DFT (r2SCAN) predicts that Ge substituting for In in InGa3N4 in R3m (1 in 4) has a lattice constant a of 3.258 Å, a lattice constant c of 32.02 Å, a mean distance from the doped site to its 4 nearest neighbours of 1.889 Å and a change in volume per atom of -1.513 %.

DFT-PBEsol predicts that Ca5Se4Te in I4/m has a hole mass (harmonic mean over directions) of 0.366 m_e.